Calculated properties

stannite CuZn2GaSe4 [I-42m, No. 121], conduction electrons by HSE06+SOC => absolute Seebeck coefficient S(T = 600 K) at doping level N = 1e+18 cm⁻³ -324 uV/K, absolute Seebeck coefficient S(T = 600 K) at doping level N = 1e+19 cm⁻³ -146 uV/K, absolute Seebeck coefficient S(T = 600 K) at doping level N = 1e+20 cm⁻³ -45 uV/K
antifluorite Mg2Sn, positive charge carriers (holes) by r2SCAN+SOC (remark: The undoped crystal's own electrons and holes change the coefficient by 10 μV/K or more up to 10¹⁹ per cm³ at 300 K, up to 10²⁰ at 600 K and up to 10²⁰ at 900 K, and the second set's often at heavier doping and lower temperature too. Those values, of which some even have their sign reversed, hang on the gap, and on giving electrons and holes the same relaxation time. r2SCAN usually makes a gap too narrow. HSE06 gives these bands a gap of 0.03 eV) => absolute Seebeck coefficient S(T = 600 K) at doping level N = 1e+18 cm⁻³ -42 uV/K, absolute Seebeck coefficient S(T = 600 K) at doping level N = 1e+19 cm⁻³ 2 uV/K, absolute Seebeck coefficient S(T = 600 K) at doping level N = 1e+20 cm⁻³ 142 uV/K, absolute Seebeck coefficient S(T = 600 K) at doping level N = 1e+21 cm⁻³ 62 uV/K
GaSbO4 [Cmmm, No. 65], positive charge carriers (holes) by r2SCAN+SOC => absolute Seebeck coefficient S(T = 600 K) at doping level N = 1e+18 cm⁻³ 637 uV/K, absolute Seebeck coefficient S(T = 600 K) at doping level N = 1e+19 cm⁻³ 439 uV/K, absolute Seebeck coefficient S(T = 600 K) at doping level N = 1e+20 cm⁻³ 248 uV/K, absolute Seebeck coefficient S(T = 600 K) at doping level N = 1e+21 cm⁻³ 97 uV/K
LaYO3 [P21/m], electrons by HSE06+SOC => absolute Seebeck coefficient S(T = 600 K) at doping level N = 1e+18 cm⁻³ -525 uV/K, absolute Seebeck coefficient S(T = 600 K) at doping level N = 1e+19 cm⁻³ -329 uV/K, absolute Seebeck coefficient S(T = 600 K) at doping level N = 1e+20 cm⁻³ -148 uV/K, absolute Seebeck coefficient S(T = 600 K) at doping level N = 1e+21 cm⁻³ -38 uV/K